Calculated properties

At the HSE06+BSE level, pyrite-type SiN2 (+2.4% strain along [001], no Poisson relaxation) shows a refractive index at 589 nm with excitons of 2.352.
According to OFR2, 6R-TaS2 (R3m) has a density of states within about 0.2 eV of the Fermi level of 0.594 states/eV per atom.
At the DFT-LDA level, La2PtCuAl4 (Amm2) shows a formation energy of -0.7 eV per atom.
At the PBEsol+U+SOC level, GdAgOSe (P4/nmm, no. 129) shows a mean electron effective mass of 0.18 electron masses.
At the DFT (PBEsol) level, CaMn2Sb2 (P-3m1) (on the lattice of CaMn2Bi2) shows a mean distance to the nearest neighbour of 2.842 Å and a mean distance from the Sb site to its 4 nearest neighbours of 2.739 Å.
According to MACE-MPA-0 (machine-learned potential), Zn2V2Se3S3 (Pm) has a bulk modulus of 34 GPa.
At the SevenNet-l3i5 (machine-learned potential) level, Ca2CdO3 (C2/c, no. 15) shows a formation energy of -2.3 eV per atom.
According to optB86b-vdW, MnPd (P4/mmm, no. 123) (+0.75% uniaxial deformation along [001]) has a net magnetic moment of 0.0 μB per atom.